Calculated properties

triclinic C₂₆H₃₂F₂S₂ (space group P1̄, triclinic); r²SCAN+rVV10; electron effective mass in a direction tilted 4 degrees from the a axis: 1.6 m0; effective electron mass at 10° to the b* axis: 6.6 m0